Simulation summary

[r2SCAN meta-GGA] Th2C (Fd-3m): volume = 25.0 Å³/atom
[HSE06 hybrid DFT] defect chalcopyrite HgGa2Te4 (I-4): theoretical band gap = 1.53 eV